Computed values

ferroelectric LiTaO3 (R3c), boron-on-oxygen substitution by HSE06 (remark: a further charge may be stable) → highest stable charge 5 e, lowest stable charge -3 e
zinc-blende BAs, cobalt at an interstitial site by DD-RSH-CAM (remark: a lower state may be missing; a further charge may be stable; this method missed its lab check) → highest stable charge 1 e, lowest stable charge 0.00 e
zinc-blende InSb (F-43m), interstitial Mo by HSE06 (remark: a lower state may be missing; a further charge may be stable; this method missed its lab check) → highest stable charge 1 e, lowest stable charge 0.00 e
ZnInGaO4 (R3m), Bi on In's site by HSE06 (remark: a further charge may be stable) → highest stable charge 2 e, lowest stable charge 0.00 e
zinc-blende BP (F-43m), interstitial N by HSE06 (remark: a lower state may be missing; this method missed its lab check) → highest stable charge 1 e, lowest stable charge -1 e
diamond-cubic Ge (Fd-3m), interstitial Zn by DD-RSH-CAM (remark: a charge may not be stable; a lower state may be missing; this method missed its lab check) → highest stable charge 2 e
ZrO2 (Pca21), Ir on Zr's site by DD-RSH-CAM (remark: a charge may not be stable; the carriers may be the host's own) → highest stable charge 3 e
quartz (SiO2) (P3_221), carbon at an interstitial site by r2SCAN with HSE06 band edges (remark: a lower state may be missing; the carriers may be the host's own; a charge may not be stable) → highest stable charge 4 e
B-Nb2O5 (C2/c), F on O's site, on the 8f site with 2 Nb neighbours at a mean 1.94 Å by DD-RSH-CAM (remark: a further charge may be stable; this method missed its lab check) → highest stable charge 1 e, lowest stable charge 0.00 e
h-BN (P63/mmc), interstitial Li by HSE06 (remark: a lower state may be missing; a further charge may be stable; this method missed its lab check) → highest stable charge 1 e, lowest stable charge 0.00 e
β-MoSi2 (P6222), interstitial Li by HSE06 (remark: a lower state may be missing; this method missed its lab check) → highest stable charge 1 e, lowest stable charge 0.00 e
diamond cubic Si (Fd-3m), interstitial Mo by r2SCAN with HSE06 band edges (remark: a lower state may be missing) → highest stable charge 1 e, lowest stable charge 0.00 e
YAG (Y3Al5O12) (Ia-3d), boron at an interstitial site by HSE06 (remark: a lower state may be missing; a further charge may be stable; this method missed its lab check) → highest stable charge 3 e, lowest stable charge -1 e
3C-SiC (F-43m), magnesium at an interstitial site by HSE06 (remark: a further charge may be stable; a lower state may be missing; this method missed its lab check) → highest stable charge 2 e, lowest stable charge 0.00 e
zinc-blende ZnSe (F-43m), chlorine at an interstitial site by DD-RSH-CAM (remark: a lower state may be missing; this method missed its lab check) → highest stable charge 1 e, lowest stable charge -1 e
ordered inverse spinel Zn2SnO4 (P4_122), aluminum-on-zinc substitution, Wyckoff 4a site, 6-fold coordinated by O, mean neighbour distance 2.13 Å by HSE06 (remark: a further charge may be stable; this method missed its lab check) → highest stable charge 1 e, lowest stable charge 0.00 e